DFT results

When one impact of a neutral 8 eV He atom on bare W(100) (incident along the normal, on a line that passes 0.70 Å from W at the top and 1.57 Å from W 1.5 Å below the top, slab at 0 K, depths below the host's highest atom, negative above it) is calculated with r2SCAN molecular dynamics (remark: one trajectory, not a mean), the ΔPE at 0.7 fs is 0.03 eV, the ΔPE at 4 fs is 0.10 eV, the ΔPE at 7.3 fs is 0.26 eV, the ΔPE at 10.7 fs is 1.28 eV, the ΔPE at 13.8 fs is 5.99 eV and the ΔPE at 15.9 fs is 3.87 eV. When the reaction O-HfCl2(OH)* + H2O → O-HfCl(OH)2* + HCl (co-reactant's ligand exchange; following O-H* + HfCl4 → O-HfCl3* + HCl and then O-HfCl3* + H2O → O-HfCl2(OH)* + HCl; the grafted Hf is bonded to one O and one OH of the surface) on α-cristobalite SiO2(101) with 4.9 single Si-OH groups per nm² (1.63 nm² supercell) is calculated with HSE06-D3(BJ)//r2SCAN+rVV10 (remark: not checked against measurements), the precursor-state adsorption energy before reaction (negative = bound) is -0.84 eV, the energy of the separated products relative to the separated reactants is 0.36 eV, the reaction energy excluding product desorption (separated reactants to adsorbed products) is 0.02 eV and the energy needed to release the adsorbed product into the gas phase is 0.34 eV. When the reaction O(surface) + 1/2 S2(g) → S(surface) + 1/2 O2(g) on amorphous InGaZnO4 with 0.9 S-for-O substitutions per nm² on its originally clean surface (1.16 nm² supercell) is calculated with rev-vdW-DF2//r2SCAN+rVV10 (remark: not checked against measurements; one patch of a glass that a learned potential made), the average ΔE of reaction over the coverage range from zero to the present coverage is 0.28 eV. When the gas-phase ion-pair formation e⁻ + SiH(NHtBu) → Si(NHtBu)⁺ + H⁻ + e⁻ is calculated with B2GP-PLYP-D3(BJ)//ωB97X-D3(BJ) (remark: not checked against measurements), the reaction threshold energy from thermochemistry at 0 K is 8.83 eV. When a surface O atom (bonded to Ir, and to Si of the adsorbate; 0.8 Å above the adsorbate-free surface's top heavy atom) beside reacted SiCl4 (split into Cl3Si (on Ir and O) and Cl (on Ir)) on 0.25 ML O(fcc)/Ir(111)-(2×2) (surface coverage 0.98 nm⁻²) is calculated with r2SCAN+rVV10 (remark: other products may be lower), the length of the O–Ir bond is 2.04 Å and the r(O_surf–Si_ads) is 1.57 Å. We ran r2SCAN ΔSCF on r2SCAN+rVV10 geometries on a surface Ni atom (bonded to H and 4 Si, and to Al of the adsorbate; 0.1 Å above the adsorbate-free surface's top heavy atom) beside reacted AlH3(NMe3) (split into C3H11AlN (on Ni and Si) and H (on Si)) on clean NiSi(010) surface (indexed in Pnma with b as the shortest axis) (surface coverage 0.89 nm⁻²) (remark: its lab check passed, but had no case like this; the thin slab distorts; the surface is metastable, as it has a lower form; its calibration, in a metal, may not carry over; other products may be lower) and found that its Ni 2p3/2 XPS peak position on a Fermi-referenced binding-energy scale calibrated with one measured line is 853.57 eV. When the gas-phase dissociation GeF4(NHMe2) → GeF4 + HNMe2 is calculated with PBE0-D3(BJ)//ωB97X-D3(BJ) (remark: not checked against measurements), the bond strength (BDE, 0 K) is 0.96 eV. We ran r2SCAN+rVV10 on the ligand transfer F* + HBr → Br* + HF, which hands Br to a top Al atom (originally bonded to 3 O and 3 F) on fluorinated α-Al2O3(0001) with 15.3×10¹⁴ F/cm² (1.37 nm² supercell) (remark: not checked against measurements) and found that its adsorption energy of the unreacted molecule (negative = exothermic) is -0.15 eV, its ΔE (separated reactants → separated products) is 1.44 eV, its E(adsorbed products) − E(separated reactants) is 1.30 eV and its energy of the desorbed gaseous product relative to its adsorbed state is 0.15 eV. When MoCl5 adsorbed on a full inhibitor layer of butylphosphonic acid (bound by BuPO3H2 → PC4H10O3* + ½ H2; 5.7 per nm²) on bare Ru(0001) (1.57 nm² cell) is calculated with rev-vdW-DF2//r2SCAN+rVV10 (remark: not checked against measurements; the adsorbed precursor is ionized, so this holds only at about one per cell; the reference layer relaxed to a lower form), the adsorption energy for molecular (undissociated) adsorption, negative if favorable is -1.48 eV. When an H atom (neighbours Zn at 1.57 Å (which has 3 O); nearest O at 2.73 and 2.95 Å) at an O vacancy holding one H (charge -1; as H on metal; the missing O was bonded to 1 In, 1 Ga and 1 Zn; nearest metals Zn at 1.8 Å, In at 2.3 Å, Ga at 2.8 Å, Zn at 3.2 Å and Ga at 3.5 Å) in amorphous InGaZnO_x (In/Ga/Zn molar ratio 1/3/2) is calculated with LAK on r2SCAN geometries (remark: such values missed their lab check, which had only other elements; a learned potential made the glass; metals trap two of the electrons, and in HSE06 such forms are almost never as stable as charge +1; includes a lasting rearrangement of the glass), the ²H quadrupole coupling constant C_Q is 0.067 MHz and the asymmetry parameter of the nuclear quadrupole interaction is 0.11. We ran RPBE + dilute-defect thermodynamics on antisite Hf on the Al sublattice in Al3Hf in #139 (D022, mult. 4, site sym. -4m2) (remark: not checked against measurements) and found that its Arrhenius formation energy at 300 °C at exact stoichiometry is 1.34 eV, its Arrhenius formation energy at 300 °C in Al-rich material (0.2 at.% excess Al) is 3.29 eV and its Arrhenius formation energy at 300 °C in Hf-rich material (0.2 at.% excess Hf) is 0.36 eV. We ran rev-vdW-DF2 on the Si(CH3)3 adsorbate on Cu(111) (remark: this method missed its lab check) and found that its E_form (ref. CH4(g), SiH4(g), H2(g)) is 0.19 eV. When a free pair of neutral aluminum and rhenium atoms (lowest electronic state obtained, classical binary collision, repulsive part of the potential only, energy in the centre-of-mass frame) is calculated with scalar-relativistic MP2 (remark: not checked against measurements), the σ_m at 100 eV is 3.91 Å². When the reaction SiMe2(NMe2)2 → SiMe2(NMe2)* + NMe2* (SiMe2(NMe2)2 = bis(dimethylamino)dimethylsilane) on amorphous WO3 with 4.1 × 10¹⁴ OH/cm² (model of W native oxide) (surface cell area 1.46 nm²) is calculated with optB88-vdW//r2SCAN+rVV10 (remark: not checked against measurements; one patch of a glass that a learned potential made), the ΔE_r for forming the adsorbed products from the non-interacting reactants is -1.72 eV. When Si:Ga (Fd-3m, [Ga] = 9.2×10²⁰ cm⁻³, 1.85% of Si sites) (periodically doped with neutral impurities, r2SCAN cell parameters from before doping, excluding SOC) is calculated with r2SCAN (remark: the same calculation in HSE06 missed its lab check), the hole optical mass is 0.375 m_e and the unscreened plasma frequency is 1.84 eV. When an unsupported (10-10) nanosheet of 6 cation layers taken from the wurtzite polymorph of ZnO (P6_3mc) (2×1 cell, with 1 × (3 O replaced by 2 N) on each face per 34 Å² cell) is calculated with r2SCAN+rVV10 (remark: not checked against measurements; the k-mesh can miss a band edge), the mean electron affinity χ of the two faces, referenced to the bulk conduction band minimum is 4.49 eV. We ran PBE0-D3(BJ)//ωB97X-D3(BJ) on the gas-phase dissociative ionization e⁻ + SnMe(NMe2)2 → SnMe(NMe2)⁺ + NMe2 + 2 e⁻ (remark: not checked against measurements) and found that its reaction threshold energy from thermochemistry at 0 K is 8.37 eV. When an O atom (neighbours Zn at 1.93 Å (which has 4 O), Zn at 1.94 Å (4 O), Zn at 1.96 Å (4 O), In at 2.09 Å (5 O); 2.98 Å from the defect) at an O vacancy (charge +2; the missing O was bonded to 2 In and 2 Zn; nearest metals Zn at 2.2 Å, Zn at 2.7 Å, In at 2.9 Å, Ga at 3.1 Å and Ga at 3.1 Å) in amorphous InGaZnO_x (In/Ga/Zn molar ratio 3/1/1) (smeared by 1 eV, energy axis anchored to the peak position measured for ZnO) is calculated with LAK with a full core hole on r2SCAN geometries (remark: such values missed their lab check; a learned potential made the glass), the E_onset (O K-edge, σ = 0.25 Mb) is 531.97 eV, the center of gravity of the O K-edge absorption from 528 to 548 eV is 538.70 eV, the O K-edge XANES peak energy (peak 1 of 3) is 533.2 eV, the photon energy of O K-edge absorption peak 2 of 3 is 535.4 eV and the position of the 3rd of 3 oxygen K-edge X-ray absorption peaks is 541.9 eV. When an Al substitutional paired with a Pt substitutional in Si (charge 0, spin 1/2, about C1 symmetry, nucleus: Si with 4 Si at 2.35 to 2.36 Å, 3.77 Å from the atom with the most spin) is calculated with HSE06 (remark: the isotropic part lacks core polarization), the smallest-magnitude principal value of the ²⁹Si hyperfine tensor is -15.0 MHz, the middle principal silicon-29 HFC value by magnitude is -15.6 MHz and the ²⁹Si principal hyperfine coupling constant of largest magnitude is -28.0 MHz. We ran HSE06 ΔSCF on r2SCAN geometries on the O atom (of those within 4 Å) whose 1s level changes most at an O vacancy (charge +2) in amorphous InGaZnO_x (In/Ga/Zn molar ratio 3/1/2) (remark: not checked against measurements; a learned potential made the glass; without the cell's charged background, about 0.2 eV higher per unit of positive charge; some sites include a lasting rearrangement of the glass) and found that its average O 1s binding energy shift of 21 sites with respect to the O average in the defect-free film is 0.40 eV, its lowest O 1s core-level shift among 21 sites, relative to the mean O 1s binding energy of the defect-free film is -0.46 eV, its ΔBE(O 1s) relative to the O mean in the defect-free film (max of 21 sites) is 1.27 eV, its O 1s ⟨ΔE_b⟩ over the 3 sites with bonds to 2 In, 1 Ga and 1 Zn (zero at the mean O binding energy of the film without defects) is 0.49 eV, its O 1s XPS binding energy shift from the oxygen average of the defect-free film, mean of the 3 sites coordinated to 2 In and 2 Zn is 0.56 eV and its O 1s core-level shift (CLS) averaged over the 3 sites with 3 In as bonded neighbours and referenced to the mean O binding energy in the defect-free film is -0.13 eV. We ran LDA on polar orthorhombic (Pca21) ZrO2 with Ce on 6.25% of the cation sites ((111) film at 0% biaxial strain, one quasi-random Zr30Ce2O64 cell) (remark: not checked against measurements) and found that its a is 5.225 Å, its unit-cell parameter b is 5.048 Å and its c-axis length is 5.063 Å. We ran scalar-relativistic LDA on a free pair of neutral scandium and barium atoms (lowest-energy state found, separate α and β spatial orbitals) (remark: unlike r2SCAN's) and found that its net number of unpaired electrons at 0.4 Å is 3, its net number of unpaired electrons at 2 Å is 1 and its net number of unpaired electrons at 2.2 Å is 1. When a regular As-As bond near the interface of Al2O3 on As-terminated In0.5Ga0.5As(001) (1.2 Å into the In0.5Ga0.5As from interface 1, the upper As-terminated (001) face of In0.5Ga0.5As against Al2O3, total charge 0, reaction: among the atoms of As-As + HF, a step that breaks As-As, Al-O and F-H and forms As-As, As-H, Al-F and Al-F) is calculated with r2SCAN (remark: one path at one site in one model; a more direct path may be much lower; an end point may not be fully relaxed; the path dips below its start; only H's modes are counted, with one too many at the saddle; not checked against measurements), the zero-point vibrational energy (ZPVE) correction to the forward barrier height, with H is -0.026 eV, the ΔZPE of the forward barrier for D is -0.019 eV, the zero-point vibrational energy correction to the reverse activation barrier, ordinary hydrogen (¹H) is 0.030 eV, the zero-point energy correction to the reverse barrier for deuterium is 0.021 eV, the reaction ZPE change, products minus reactants, with ¹H is -0.057 eV and the ZPE correction to the reaction energy (D) is -0.040 eV. When the reaction MoH2Cp2* → MoH2(Cp)* + (Cp)* on Si-terminated tetragonal MoSi2(112) is calculated with harmonic transition-state theory on r2SCAN+rVV10//rev-vdW-DF2 (remark: the same calculation in rev-vdW-DF2 missed its lab check on barriers; the surface itself rearranges; DFT didn't follow the whole path), the log10 of the site-normalized backward rate constant in s⁻¹ at unit coverages, 300 °C is -9.8. When the reaction Ni(EtCp)* → Ni(cyclo[C(CHCH3)CHCHCHCH])* + H* on Si-terminated NiSi2(111) is calculated with rev-vdW-DF2, the stretched C-H bond length in the TS geometry (bond breaking) is 1.63 Å, the magnitude of the TS imaginary frequency with the slab atoms held fixed is 438 cm⁻¹, the net Bader charge of the adsorbate at the transition state is -0.57 e and the zero-point energy contribution to the forward activation barrier is -0.17 eV. We ran r2SCAN+rVV10//rev-vdW-DF2 on CpH adsorbed on Si-terminated MnP-type RhSi(011) (axes b < a < c) (remark: the same calculation in rev-vdW-DF2 missed its lab check) and found that its adsorbate binding energy (negative = attractive) is -2.01 eV and its ΔE_f [CH4(g)/H2(g) reference] is 4.76 eV. We ran transition-state theory on r2SCAN+rVV10 on the reaction HfCl4 → HfCl3* + Cl* at a full inhibitor layer of butanethiol (bound by BuSH + OH* → C4H9S* + H2O; 3.3 per nm²), less one molecule per cell, on amorphous HfO2 with 6.7 OH per nm² (1.19 nm² cell, gas at 10 Pa) (remark: not checked against measurements; one patch of a glass that a learned potential made; the product can fall back, so it assumes a further step that takes 1 s; with estimated vibrations) and found that its log10(r_net / s⁻¹) per site at 150 °C, competing reactions neglected is -6.4, its log10(r_net / s⁻¹) per site at 250 °C, competing reactions neglected is -5.2 and its log10(r_net / s⁻¹) per site at 350 °C, competing reactions neglected is -4.5. We ran r2SCAN on a Zn interstitial in 4H-SiC (most stable configuration on the diffusion path) (remark: a rival form or path lies close; not checked against measurements) and found that its Ω_rel at q = 0 is 15.3 Å³. When the reaction Ti(C2H5)CpCl2* + H* → TiCpCl2* + C2H6* on Al-terminated γ-TiAl(110) is calculated with harmonic transition-state theory on rev-vdW-DF2 (remark: this method missed its lab check on barriers; the barrier may be far too high, as the path may not begin at the reactant's lowest pose), the log10 of the forward rate constant in s⁻¹ at 200 °C, per site at unit coverages is -2.0, the log10 of the forward rate constant in s⁻¹ at 300 °C, per site at unit coverages is 0.7, the log10 of the forward rate constant in s⁻¹ at 400 °C, per site at unit coverages is 2.6 and the log10 of the site-normalized backward rate constant in s⁻¹ at unit coverages, 300 °C is -6.9. When the gas-phase reaction Hf(MeCp)2(CH3)2 + cyclo[OSiH2OSiH2OSiH2] → Hf(OSiH2OSiH2OSiH2CH3)(MeCp)2(CH3) (second reactant: a molecular model of a siloxane ring of three Si; surface modeled: silica) is calculated with PW6B95-D3(BJ)//ωB97X-D3(BJ) (remark: not checked against measurements), the Δ_rH(298 K) is -115.7 kJ/mol. We ran HSE06 (relaxed in HSE06) + transition-state theory with r2SCAN prefactors on a-In-Ga-Zn-O (In:Ga:Zn = 1:1:2) containing an H_i defect (model 4 (162 atoms/cell)) (remark: a learned potential made the glass; the activation energy is too high, to judge by measurements) and found that its E_a of defect diffusion in charge state +1, 100–400 °C is 1.52 eV and its log10 D_0 (cm²/s), q = +1, 100–400 °C is -1.4. We ran HISS + transition-state theory with a kT/h prefactor on oxygen vacancy near the a-SiO2/a-InGaZnO4 interface (model 2) (6.6 Å into the amorphous InGaZnO4 from interface 1, total charge 0, reaction: the O vacancy + H2 → 2 H on its cations) (remark: one path at one site in one model; not checked against measurements) and found that its common logarithm of the forward rate coefficient in s⁻¹, with zero-point correction, at 125 °C is -2.6, its common logarithm of the forward rate coefficient in s⁻¹, with zero-point correction, at 400 °C is 4.0, its decadic logarithm of the ZPVE-corrected rate constant of the reverse reaction in s⁻¹ at 125 °C is -14.4 and its decadic logarithm of the ZPVE-corrected rate constant of the reverse reaction in s⁻¹ at 400 °C is -3.0.